Compound; System; Theory; Remark; Result
the reaction Rh(MeCp)(chd)* → Rh(MeCp)* + chd* on Rh(111) precovered with 7.6 O per nm²; 1.57 nm² cell, chd: 1,3-cyclohexadiene; optB88-vdW//rev-vdW-DF2; "the same calculation in rev-vdW-DF2 missed its lab check on clean surfaces' barriers; includes a transfer of charge that depends on the cell, and is probably overstated; the layer has a lower arrangement that the search missed; the search may have missed a lower arrangement of the layer; DFT didn't follow the whole path"; activation energy from the adsorbed reactant 0.65 eV
Mo–(CH₃)₃CN bond scission in surface-bound Mo((CH₃)₃CN)2Cl₂, yielding Mo((CH₃)₃CN)Cl₂* and (CH₃)₃CN*, on a (110) molybdenum surface with 11.4 coadsorbed O atoms per nm²; 1.75 nm² surface supercell; RPBE//rev-vdW-DF2; "the layer rearranges into a higher form than its reference, and a lower one may exist; it may split as it lands; the layer has a lower arrangement that the search missed; the reactant is unbound in this method, so this means little"; activation energy from the adsorbed reactant 0.80 eV
reaction Ru(EtCp)2* → Ru(EtCp)* + (EtCp)* on Al-terminated RuAl(100) precovered with 1.2 (EtCp) per nm²; 1.61 nm² surface supercell; RPBE//rev-vdW-DF2; "the barrier may be too high, as the path starts above the reactants' lowest state; the layer rearranges into a higher form than its reference, and a lower one may exist; the search may have missed a lower arrangement of the layer; the saddle is mainly another motion than the bond's breaking; the reactant is unbound in this method, so this means little"; activation energy from the adsorbed reactant 2.80 eV
dissociation of adsorbed HCOOH into CHOH* and O* on Ru(10-15) bearing 1.2 2,4-dimethylpentadienyl per nm²; 1.69 nm² cell, dmpd: 2,4-dimethylpentadienyl; rev-vdW-DF2; this method missed its lab check on clean surfaces' barriers; "activation energy from the adsorbed reactant 0.82 eV; reverse barrier height, Eb,rev, from products at infinite separation on the surface 1.55 eV"
reaction Ir(MeCp)(chd)* → Ir(cyclo[CH2CHCHCHCHCH])(MeCp)* + H* on Ir(211) precovered with 7.7 O per nm²; 1.82 nm² cell, chd: 1,3-cyclohexadiene; optB88-vdW//rev-vdW-DF2; "the same calculation in rev-vdW-DF2 missed its lab check on clean surfaces' barriers; an adsorbate's ring lies on the surface, and has nearly left its metal; an adsorbed state may be short-lived; the barrier may be far too high, as the path may not begin at the reactant's lowest pose"; activation energy from the adsorbed reactant 1.35 eV